First-principles data

| Formula | Symmetry | Case | Functional | Remark | Result |
|---|---|---|---|---|---|
| Fe2Co5Pd5 | C2/m | - | HSE06 | doubtful: the cells may be in different spin or electronic states, so their differences needn't come from the stated change | density of states within about 0.4 eV of the Fermi level 0.343 states/eV per atom; spin polarisation near the Fermi level -42.28 % |
| Fe11Si5 | Pm-3m | - | r2SCAN+SOC | - | density of states within about 0.4 eV of the Fermi level 0.723 states/eV per atom; largest spin moment on one atom 2.790 μB; largest orbital moment on one atom, in size 0.036 μB |
| HfNi3Zn2 | P-3m1 | Cu substituting for Zn (next to 3 Hf, 8 Ni and 3 Zn), 1 in 12 | r2SCAN+rVV10 | - | density of states within about 0.4 eV of the Fermi level 0.583 states/eV per atom |
| La3Pt3Ge | P-1 | - | r2SCAN | - | density of states within about 0.4 eV of the Fermi level 0.711 states/eV per atom |
| HfSbSc | P4/nmm | - | vdW-DF-C09 | - | density of states within about 0.4 eV of the Fermi level 0.809 states/eV per atom |
| AlCoNb | I4mm | manganese substitutional on niobium (Mn_Nb), substitution level 1/9 | PBEsol | - | density of states within about 0.4 eV of the Fermi level 0.792 states/eV per atom; spin polarisation near the Fermi level -2.51 %; net spin moment of the cell 0.466 μB; largest spin moment on one atom 1.274 μB |
| CaMg4Pd2 | P42/mnm | - | r2SCAN+rVV10 | - | density of states within about 0.4 eV of the Fermi level 0.406 states/eV per atom |
| Mo2TaTi2 | R-3m | neutral tantalum antisite on the titanium site (Ta_Ti), 35-atom supercell | HSE06 | - | density of states within about 0.4 eV of the Fermi level 0.794 states/eV per atom |
| AgAl12Cu3 | Fmmm | iron substitutional on copper (Fe_Cu) (next to 4 Ag and 8 Al), substitution level 1/6 | r2SCAN | - | density of states within about 0.4 eV of the Fermi level 0.316 states/eV per atom |
| ordered Hf0.25Zr0.25Ti0.5N | P4/mmm | - | HSE12s | - | density of states within about 0.4 eV of the Fermi level 0.357 states/eV per atom |
| CGe3 | Pmmn | - | WC | - | density of states within about 0.4 eV of the Fermi level 0.076 states/eV per atom |
| AgAl3Cu4 | P3m1 | - | LDA | - | density of states within about 0.4 eV of the Fermi level 0.286 states/eV per atom |
| NbO | Pm-3m | hydrogen substitutional on oxygen (H_O), substitution level 1/12 | LDA | - | density of states within about 0.4 eV of the Fermi level 0.396 states/eV per atom |
| Sc2Hf3N4 | P-3m1 | Pb substituting for Hf (3-fold site), 1 in 12 | PBEsol | - | density of states within about 0.4 eV of the Fermi level 0.310 states/eV per atom |
| CoCu2Ni | P-6m2 | zinc substitutional on cobalt (Zn_Co), dopant: Zn, 12.5% | PBEsol | - | density of states within about 0.4 eV of the Fermi level 1.004 states/eV per atom; spin polarisation near the Fermi level -33.03 %; net spin moment of the cell 10.96 μB; largest spin moment on one atom 1.606 μB |
| Zr2GaC | R-3m | - | r2SCAN+SOC | - | density of states within about 0.4 eV of the Fermi level 0.330 states/eV per atom |
| ordered PtS0.6Se1.2Te0.2 | P3m1 | neutral selenium antisite on the sulfur site (Se_S) (site 3 of 3), 45-atom supercell | GFN1-xTB (tight binding) | - | density of states within about 0.4 eV of the Fermi level 0.300 states/eV per atom |
| Al8Mn5 | R3m | iron substitutional on aluminum (Fe_Al) (next to 9 Al and 3 Mn), substitution level 1/16 | HLE17 | doubtful | density of states within about 0.4 eV of the Fermi level 0.537 states/eV per atom; spin polarisation near the Fermi level -38.46 %; net spin moment of the cell 22.16 μB; largest spin moment on one atom 3.091 μB |
| AlMnNbNi | F-43m | - | r2SCAN | - | density of states within about 0.4 eV of the Fermi level 0.724 states/eV per atom |
| AlC3Ta4 MAX phase | - | silver substitutional on aluminum (Ag_Al), dopant: Ag, 16.7% | HSE06 | - | density of states within about 0.4 eV of the Fermi level 0.210 states/eV per atom |
| HfPd3Te7Se | P3m1 | - | BEEF-vdW | - | density of states within about 0.4 eV of the Fermi level 0.453 states/eV per atom |
| SSb5Sr8 | I-4 | neutral native strontium interstitial (Sr_i), 28-atom supercell | BEEF-vdW | - | density of states within about 0.4 eV of the Fermi level 0.011 states/eV per atom |
| GaPtSi | F-43m | antimony substitutional on silicon (Sb_Si), substitution level 1/8 | r2SCAN | - | density of states within about 0.4 eV of the Fermi level 0.280 states/eV per atom |
| SnTe4Y4 | C2/m | cadmium substitutional on yttrium (Cd_Y) (next to 1 Sn and 5 Te), dopant: Cd, 12.5% | v2-sregTM | - | density of states within about 0.4 eV of the Fermi level 0.248 states/eV per atom |
| AlZn3Zr4 | P4/mmm | neutral interstitial boron (B_i), 32-atom supercell | r2SCAN | - | density of states within about 0.4 eV of the Fermi level 0.602 states/eV per atom |
| 1T-NbSe2 | P-3m1 | nickel substitutional on niobium (Ni_Nb), substitution level 1/9 | HSE06 | - | density of states within about 0.4 eV of the Fermi level 0.388 states/eV per atom |
| MoSi4Ti3 | Pmmm | - | rMS-RPBEl | - | density of states within about 0.4 eV of the Fermi level 0.585 states/eV per atom |
| HfW3N2 | P4mm | C substituting for N (next to 4 Hf and 2 W), 1 in 8 | vdW-DF | - | density of states within about 0.4 eV of the Fermi level 0.350 states/eV per atom |
| PtTe | R-3m | tin substitutional on platinum (Sn_Pt), substitution level 1/14 | HSE06+D3(BJ) | - | density of states within about 0.4 eV of the Fermi level 0.361 states/eV per atom |
| ordered Ta0.25Nb0.75Mo | Pmmm | - | r2SCAN | - | density of states within about 0.4 eV of the Fermi level 0.694 states/eV per atom |
| CuNi5Se8 | F-43m | Sn substituting for Ni (4-fold site), 5% Sn | HSE06 | - | density of states within about 0.4 eV of the Fermi level 0.458 states/eV per atom |
| Ta2WCN2 | P3m1 | neutral Ta-on-W antisite, 24-atom cell | AM05 | - | density of states within about 0.4 eV of the Fermi level 0.214 states/eV per atom |